First-principles data

crystal; case; theory; remark; result
a-In–Ga–Zn–O with cation ratio In:Ga:Zn = 2:1:2; O atom (neighbours Zn at 1.93 Å (which has 4 O), In at 2.07 Å (4 O), Zn at 2.14 Å (5 O), In at 2.55 Å (5 O)), quenched structure 1 without defects, reorganized into a lower-energy form, spectrum broadened by 1 eV, energy scale aligned using the measured ZnO peak; r²SCAN with half a core hole; "such values missed their lab check; a learned potential made the glass"; "onset of the O K-edge absorption (where the cross-section reaches 0.25 Mb) 531.21 eV; centroid of the O K-edge absorption (over 528 to 548 eV) 538.11 eV; peak energy of the O K-edge absorption (1st of 4 peaks) 533.0 eV; peak energy of the O K-edge absorption (2nd of 4 peaks) 535.4 eV; peak energy of the O K-edge absorption (3rd of 4 peaks) 537.2 eV; peak energy of the O K-edge absorption (4th of 4 peaks) 542.8 eV"
clean Ru(0001) surface; "tetrakis(dimethylamido)hafnium adsorbed on a full inhibitor layer of N,N-dimethylaniline (bound by PhNMe2 → C8H10N* + ½ H2; 1.9 per nm²), less one molecule per cell,, surface cell area 1.57 nm²"; r²SCAN+rVV10; -; "shortest distance from the molecule's N to the surface's Ru 2.18 Å; shortest distance from the molecule's Hf to the surface's Ru 3.01 Å; height of the precursor's Hf above the undisturbed layer's top heavy atom -0.6 Å; net Bader charge of the adsorbed molecule -0.02 e"
(100) surface of HfF₄; ligand transfer F* + BBr3 → Br* + BFBr2, which hands Br to a top Hf atom (originally bonded to 6 F), 1.52 nm² supercell; HSE06-D3(BJ)//r²SCAN+rVV10; "r2SCAN+rVV10 missed its lab check on barriers; a lower path may exist"; "activation barrier (from the adsorbed state) 0.31 eV; transition-state energy (relative to the separated reactants) -0.31 eV; reverse barrier (from the adsorbed products) 0.32 eV; overall barrier (largest rise from any state to a later one, desorption included) 0.31 eV"
gaseous AsOF3; name: trifluorooxoarsenic; binary-encounter-Bethe (BEB) theory on Hartree-Fock orbitals with an ωB97M-V threshold; not checked against measurements; "total electron-impact ionization cross section at 15 eV 0.214 Å²; total electron-impact ionization cross section at 20 eV 0.806 Å²; total electron-impact ionization cross section at 30 eV 2.73 Å²; total electron-impact ionization cross section at 50 eV 5.02 Å²; total electron-impact ionization cross section at 70 eV 6.03 Å²; total electron-impact ionization cross section at 100 eV 6.51 Å²"